First-principles data

Compound & Space group & System & Theory & Calculated band gap [eV] \\
\hline
rock-salt neptunium monoselenide & - & - & HSE06 hybrid DFT & 0.00 \\
SnGeTe$_3$ & P-31m & two-dimensional crystal, 2 layers & BEEF-vdW & 0.00 \\